Computed values

Within r2SCAN+U, Y2BeNiO6 (space group Fm-3m) is found to have a net magnetic moment μ of 0.00 μB/atom.
MoCl3·H2O (space group P-1) was studied in PBE, where its net magnetic moment μ equals 0.00 μB/atom.
Within r2SCAN, trigonal IrRh₄ (space group P3̄m1, no. 164) is found to have a net magnetic moment μ of 0.00 μB/atom.
Ni4CrCl10 (space group C2/m) was studied in r2SCAN+U+rVV10, where its net magnetic moment μ equals 0.27 μB/atom.
rhombohedral Au₂Mg₄P₃ (space group R3̄m, no. 166) was studied in r2SCAN, where its net magnetic moment μ equals 0.00 μB/atom.
monoclinic Ca₂Al₂B₄O₁₁ (space group C2/c, no. 15) was studied in r2SCAN, where its net magnetic moment μ equals 0.00 μB/atom.
Y2CuCoO6 (space group P21/m) was studied in r2SCAN+U, where its net magnetic moment μ equals 0.00 μB/atom.
Within r2SCAN, monoclinic NaVO₅P (space group P2₁/c, no. 14) is found to have a net magnetic moment μ of 0.00 μB/atom.
Within r2SCAN+rVV10, Pb2ReO4F3 (space group P1) is found to have a net magnetic moment μ of 0.00 μB/atom.
Within r2SCAN, cubic Hf₃GdH₈ (space group Pm3̄m, no. 221) (remark: the magnetic order is undecided) is found to have a net magnetic moment μ of 0.60 μB/atom.
RbBiO3 (space group Cmcm) was studied in r2SCAN+rVV10, where its net magnetic moment μ equals 0.00 μB/atom.
Within r2SCAN, rhombohedral InCuF₆ (space group R3̄, no. 148) is found to have a net magnetic moment μ of 0.00 μB/atom.
NaFeF4 (space group I41md) was studied in r2SCAN+U, where its net magnetic moment μ equals 0.00 μB/atom.
Within r2SCAN, rhombohedral Al₃NSO₆ (space group R3m, no. 160) is found to have a net magnetic moment μ of 0.00 μB/atom.
monoclinic BaCsAs₂P₅ (space group P2₁, no. 4) was studied in PBEsol, where its net magnetic moment μ equals 0.00 μB/atom.
Within r2SCAN, tetragonal Rh₄SrP₃ (space group P4/mmm, no. 123) is found to have a net magnetic moment μ of 0.00 μB/atom.
defect chalcopyrite In₂ZnSe₄ was studied in r2SCAN, where its net magnetic moment μ equals 0.00 μB/atom.
NaBiZnO4 (space group Pc) was studied in r2SCAN, where its net magnetic moment μ equals 0.00 μB/atom.
Within r2SCAN+U+rVV10, monoclinic MnNaF₄ (space group C2/m, no. 12) (remark: the magnetic order is undecided) is found to have a net magnetic moment μ of 0.67 μB/atom.
CaMg2F6 (space group P-31m) was studied in r2SCAN, where its net magnetic moment μ equals 0.00 μB/atom.
Within r2SCAN, AgAuF5 (space group C2/c) is found to have a net magnetic moment μ of 0.00 μB/atom.
Within r2SCAN, hexagonal NbTiC₂ (space group P6₃/mmc, no. 194) is found to have a net magnetic moment μ of 0.00 μB/atom.
Within PBE, Hf4Ni7Ga4 (space group P-43m) is found to have a net magnetic moment μ of 0.00 μB/atom.
Within HSE06, trigonal GaLiCs₂F₆ (space group P3̄m1, no. 164) is found to have a net magnetic moment μ of 0.00 μB/atom.